1. Hf(NMe2)4 adsorbed on a free monolayer of MoS2, with one top S in 16 missing, associative (non-dissociative) adsorption at 0.72 nm⁻²: r2SCAN+rVV10 (remark: not checked against measurements; the gap nearly closes, so it's sensitive to the cell and method) adsorption energy (negative if bound) -0.84 eV
2. BaTiO3 perovskite, (001) film at +1% biaxial strain, space group Amm2, pseudocubic axes a ≤ b, single domain at 0 K and fixed strain: PBEsol (remark: the same calculation in r2SCAN+rVV10 missed its lab check; a very soft mode makes the permittivity uncertain normal to the film; functionals disagree over twofold along one direction; the cell is polar, so this may be a frozen ferroelectric's response) lowest principal static permittivity 27.4, middle principal static permittivity 45.7, highest principal static permittivity 950
3. GeS2 glass, reaction Ge-S + H2O → Ge-OH + H-S of one molecule with one Ge-S bond, one 2.26 Å bond taken as typical, in a 82° Ge–S–Ge linkage with 4 S on the attacked Ge and 2 Ge on the leaving-group S, on reaching the transition state: r2SCAN+rVV10 (remark: a learned potential made the glass) Bader charge of the attacked Ge 1.56 e, Bader charge of the leaving S -0.85 e, Bader charge of the molecule's O -1.25 e, Bader charge of the transferred H 0.64 e
4. GeSi3 (space group P-4m2), Te on Ge's site, an ordered alloy, with the pure elements as reservoirs: HSE06 (remark: not checked against measurements) formation energy with Fermi level in mid gap 1.73 eV, most stable charge with Fermi level in mid gap 2 e, formation energy with Fermi level at valence band top (charge +2) 0.81 eV, formation energy with Fermi level at valence band top (charge +1) 1.37 eV
5. Sn adatom on freestanding N-doped divacancy graphene with 4 N atoms substituted at the vacancy edge: RPBE on r2SCAN+rVV10 geometries (remark: not checked against measurements; leaving the opening costs more) barrier to pass through the sheet from where it lands 3.59 eV
6. hydroxylated m-HfO2(-111) with 2.3 terminal and 2.3 bridging OH groups per nm², reaction O-Hf(NEt2)3* + H2O → O-Hf(NEt2)2(OH)* + HNEt2 (co-reactant's ligand exchange; following O-H* + Hf(NEt2)4 → O-Hf(NEt2)3* + HNEt2; the grafted Hf is bonded to two O of the surface), 1.31 nm² slab cell: ωB97M-V//r2SCAN+rVV10 (remark: r2SCAN+rVV10 missed its lab check on barriers; a higher saddle may lie on the way; the barrier may be largely the molecule's release from another site) activation barrier (from the adsorbed state) 1.83 eV, transition-state energy (relative to the separated reactants) 0.52 eV, reverse barrier (from the adsorbed products) 0.89 eV
7. Mo-doped SnO2 (P42/mnm, 4.17% of Sn sites substituted, 1.1×10²¹ cm⁻³), non-SOC calculation, ordered array of neutral impurities, host at its undoped r2SCAN lattice constants: r²SCAN (remark: not checked against measurements; one dopant per cell can't show mixed charge states; dopant states pin the Fermi level, so the carrier count is an estimate) number of free electrons per dopant 0.07
8. unpassivated, adsorbate-free Si(001) surface, 2×1, reaction P(SiH3)3(g) → P(SiH3)2* + SiH3* (dissociative adsorption; the two halves go to the two atoms of one dimer) at whichever two nearby dimer atoms give the lowest path (bare Si and bare Si), 2.36 nm² slab cell: RPBE//r2SCAN+rVV10 (remark: r2SCAN+rVV10 missed its lab check on barriers; a lower path may exist) activation barrier (from the adsorbed state) 0.22 eV, transition-state energy (relative to the separated reactants) -0.25 eV, reverse barrier 1.09 eV
9. silicon dioxide (space group P3_121), α-quartz type, equibiaxial tensile strain in the (0001) plane, relaxed along the plane normal: r²SCAN volume change (at 14% biaxial strain) 13.9 %, volume change (at 16% biaxial strain) 13.9 %, volume change (at 18% biaxial strain) 13.4 %, volume change (at 20% biaxial strain) 12.5 %, volume change (at 22% biaxial strain) 11.3 %, volume change (at 24% biaxial strain) 9.7 %
10. gaseous SnCl3(NEtMe), name: trichloro(ethylmethylamido)tin: ωB97M-V//ωB97X-D3(BJ) change in the anion's energy on relaxing from the neutral's geometry -1.44 eV
11. rutile magnesium difluoride (space group P4_2/mnm), P at an interstitial site: G0W0@r2SCAN + r2SCAN relaxation energies (remark: a lower state may be missing; a charge may not be stable; the host's gap may be too narrow; not converged with the cell's size; not checked against measurements) transition level above valence band (-1/-2) 10.32 eV
12. ZnInGaO4 (space group R3m), P on In's site, ordered model, charge +2, no free-carrier scattering, averaged over directions: r2SCAN + T-matrix and Boltzmann transport (remark: this method missed its lab check on dopants that give free carriers; the defect's scattering is probably a little low; the real, disordered material conducts heat much less well) threshold defect concentration (lowering the lattice thermal conductivity at 300 K by 10%) 4.1e+19 cm⁻³, threshold defect concentration (lowering the lattice thermal conductivity at 300 K by 50%) 7.8e+20 cm⁻³
13. single W-for-Ti substitution 1.0 Å under the terminating Si plane of C54 TiSi2(111), a < b < c setting: RPBE on rescaled rev-vdW-DF2 geometries (remark: the same calculation in rev-vdW-DF2 missed its lab check on pure metals; the clean surface is partly reconstructed) substitution energy (W taken from solid W, Ti returned to solid Ti) 0.73 eV, segregation energy (from the like site 4.7 Å deep, negative if this site is favored) 0.00 eV
14. 5-layer stack of WS2 in AbA BcB CbC BcB CaC stacking, site order: bottom to top, uppercase = anion: optB86b-vdW (remark: not checked against measurements) spacing between the facing atomic planes of layers 1 and 2 (from the bottom) 3.066 Å, spacing between the facing atomic planes of layers 2 and 3 (from the bottom) 3.073 Å, spacing between the facing atomic planes of layers 3 and 4 (from the bottom) 3.074 Å, spacing between the facing atomic planes of layers 4 and 5 (from the bottom) 3.067 Å
15. MgO in the rock-salt structure, film orientation: (001), biaxial strain: +2%, space group: I4/mmm, axes: pseudocubic with a ≤ b, single domain, fixed strain, 0 K: PBEsol (remark: not checked against measurements; r2SCAN+rVV10 misses the rise in permittivity seen in real (Be,Mg)O films) permittivity between fields of ±1 MV/cm (normal to the film) 8.54, polarization induced by 1 MV/cm (normal to the film) 0.67 μC/cm², energy density stored at 1 MV/cm (normal to the film) 0.33 J/cm³
16. amorphous In-Ga-Zn oxide (In:Ga:Zn = 2:3:1), O atom (bonded to 2 In and 1 Ga at 1.87 to 2.09 Å), defect-free, quenched sample 1: HSE06 on r2SCAN geometries (remark: such values missed their lab check; a learned potential made the glass) quadrupole coupling C_Q of ¹⁷O 5.88 MHz
17. fragmentation of cyclo[CH(SiCl)CHCHCHCH] into Cp and SiCl (all species adsorbed) on the (210) plane of TiSi (Si termination, axes ordered b < c < a): harmonic transition-state theory on rev-vdW-DF2 (remark: this method missed its lab check on barriers; the saddle has no imaginary mode on a rigid slab) log10 of the forward rate constant in s⁻¹ (200 °C) 8.3, log10 of the forward rate constant in s⁻¹ (300 °C) 8.9, log10 of the forward rate constant in s⁻¹ (400 °C) 9.4, log10 of the backward rate constant in s⁻¹ (300 °C, per site at unit coverages) 7.2
18. La_Hf–V_O pair at the 180° domain wall lying in the (010) plane of the polar o-phase (Pca2₁) of Hf0.5Zr0.5O2, tetragonal pattern maintained, in-register polar layers, cation planes alternating along the c axis, defect charge +1, sites (0, 0, 0) and (0.25, -0.25, 0.25) in nonpolar parent coordinates, O site with CN = 3, DW area per defect 53 Å²: r2SCAN+rVV10 (remark: the defect changes its form as the wall passes) shortest bond of La (at its best place at the wall) 2.33 Å, Bader charge of La (at its best place at the wall) 2.15 e
19. tantalum mononitride (space group P-6m2), interstitial B diffusion, B on the N site with that atom kicked out in the ground state, along the fastest diffusion direction, in the (001) plane: PBEsol + harmonic transition-state theory on rescaled r2SCAN geometries and vibrations (remark: not checked against measurements; the path seems to pass a lower site, so the real barrier is higher; most of the impurity would be trapped at vacancies, so a measured diffusivity would be lower; reaching this path from the most stable site may cost more) log10 of the diffusivity in m²/s (100 °C) -14.7, log10 of the diffusivity in m²/s (400 °C) -10.8, log10 of the diffusivity in m²/s (800 °C) -9.0, activation energy of diffusion (Arrhenius slope at 400 °C) 0.64 eV, log10 of the diffusion prefactor D0 in m²/s (400 °C) -6.0
20. SiO2-covered Si(001) (model #3), Si atom (bonded to 3 Si at 2.35 to 2.49 Å; 2.0 Å from the defect's centre; 7.8 Å into the Si from the interface) at a Si vacancy (charge 0; 8.8 Å into the Si from the interface) in a stack: HSE06 ΔSCF (remark: atoms' shifts narrowly missed their lab check; one small model of the interface; the frozen core made Si's shifts 12% too large in test molecules; not converged with the cell's size) core-level Si 2p binding-energy shift (relative to the same atom without the defect) 0.07 eV
21. ordered Hf0.5Zr0.5O2 (space group Pc), complex of substitutional Si on the Hf site and H at an interstitial site, defect with net charge +1 in the polar orthorhombic polymorph, (001) planes occupied alternately by hafnium and zirconium: r²SCAN Bader charge of O (one atom 3.0 Å from the defect's centre) -1.30 e, Bader charge of O (one atom 3.1 Å from the defect's centre) -1.34 e, Bader charge of Hf (one atom 3.3 Å from the defect's centre) 2.64 e, Bader charge of Zr (mean over 2 atoms 3.4 Å from the defect's centre) 2.66 e, Bader charge of O (one atom 3.7 Å from the defect's centre) -1.32 e, Bader charge of O (one atom 3.8 Å from the defect's centre) -1.35 e
22. amorphous In-Ga-O with In:Ga = 3:1, In atom (bonded to 6 O at 2.05 to 2.31 Å), quenched, defect-free, sample ID 1: r2SCAN with semicore states (remark: such values missed their lab check, which had only other elements; a learned potential made the glass) quadrupole coupling C_Q of ¹¹⁵In -261 MHz
23. elementary step CCHCO* + * → CHC* + CO* on Ir(111): r2SCAN+rVV10//rev-vdW-DF2 (remark: the same calculation in rev-vdW-DF2 missed its lab check) activation barrier from the adsorbed reactant 0.68 eV
24. Cu_4 on 2D hexagonal BN (monolayer), lowest-lying isomer found, unreacted with the support: r2SCAN+rVV10 (remark: this method missed its lab check) binding energy per atom against isolated adatoms (positive if bound) 1.44 eV, energy to detach one atom as an isolated adatom 2.26 eV, energy per atom relative to the bulk metal 2.12 eV, binding energy per atom against free atoms (positive if bound) 2.02 eV, energy to split into adsorbed clusters of 2 and 2 atoms 1.46 eV